MnScO3 (P63cm): calculated and measured properties

Density
- calculated, r²SCAN: 4.5 g/cm³
- calculated, r2SCAN+U: 4.47 g/cm³
- calculated, HSE: 4.5 g/cm³
- lab: 4.48 g/cm³ (hexagonal, LuMnO3 type, X-ray)
- lab: 4350 kg/m³, or 4.35 g/cm³

Lattice constant a
- calculated, PBE+U: 5.917 Å
- calculated, GGA-PBEsol: 5.797 Å
- lab: 5.826 Å (hexagonal)
- lab: 5.833 Å (hexagonal)
- lab: 5.83 Å (hexagonal, LuMnO3 type)

Lattice constant c
- calculated, GGA-PBEsol: 11.16 Å
- calculated, PBE+U: 11.28 Å
- lab: 11.179 Å (hexagonal, LuMnO3 type)
- lab: 11.17 Å (hexagonal)
- lab: 11.18 Å (hexagonal)